Calculated properties

At the DFT (PBEsol) level, Sr₂PtAuN [P4/mmm] shows a bulk modulus of 76 GPa.
According to r2SCAN+rVV10, Ni₃AgN [Pm3̄m] has an average DOS within approximately ±0.2 eV of the Fermi level of 0.713 states/eV per atom, a spin polarization P close to the Fermi level of -50.86 % and a largest local spin magnetic moment μ_spin of 0.365 Bohr magnetons.
According to r2SCAN meta-GGA, SrGeAs₂O₈ [C2/m] (on the lattice of BaGeAs2O8) (remark: doubtful: two programs disagree under PBEsol) has a nearest-neighbor distance averaged over all atoms of 1.783 Å.
According to SevenNet-l3i5 (machine-learned potential), LiSi₂Sb₃ [Imm2] has a lowest ω_opt(Γ) (< 0 if imaginary) of 43.42 cm⁻¹.
At the PET-OMAD-S (machine-learned potential) level, ordered BeSe₀.₂₅Te₀.₇₅ [P4̄m2] (at 2 GPa) shows a cell volume per atom of 20.1 A^3/atom.
According to r2SCAN+rVV10, CdZn4O5 [R3m] (+3% biaxial strain in the (0001) plane) has an energy relative to the unstrained structure of 13.94 meV atom⁻¹ and a mean in-plane stress (negative in compression) of 5.846 GPa.
At the OFR2 level, OsRuP₄ [P2/m] (on the lattice of OsRuAs4) shows a calculated band gap of 0.59 eV.
According to DFT (PBEsol), Hf₂Ti₃Rh [R3̄m] has a cell volume per atom of 17.4 A^3/atom.
According to PET-MAD-S 1.6+D3(BJ) (machine-learned potential), Cs₂SeN₂ [R3̄m] (remark: without LO-TO splitting) has a top zone-centre optical mode of 2324 cm⁻¹.
At the DFT (PBEsol) level, ordered Mg₀.₅Cd₀.₂₅Zn₀.₂₅S [I4̄2m] shows an electron band mass of 0.20 mₑ.
At the GW (G0W0 from r2SCAN) level, ordered Hg₀.₂₅Zn₀.₇₅Se₀.₂₅Te₀.₇₅ [R3m] (at 1 GPa) shows a calculated min. direct gap of 0.764 eV.
According to DFT (PBEsol), Sc₂YAl₃N₆ [P3m1] has a bulk modulus of 218 GPa.
According to DFT-LDA, AgCuAl₆ [Fm3̄m] has a cell volume per atom of 15.2 A^3/atom.
According to DFT (PBEsol), ordered Cd₀.₅Zn₀.₅Sn₀.₅Ge₀.₅O₂ [Pm] (+1.5% shear strain between [010] and [001]) has a lowest ω_opt(Γ) (< 0 if imaginary) of 62.26 cm⁻¹.
According to PET-OMat-S (machine-learned potential), ZnZr3Ti2 [P4/mmm] has a cell volume per atom of 19.8 A^3/atom.
According to optB88-vdW, Nb₂AlSb₃ [P4̄m2] has an average DOS within approximately ±0.2 eV of the Fermi level of 0.270 states/eV per atom.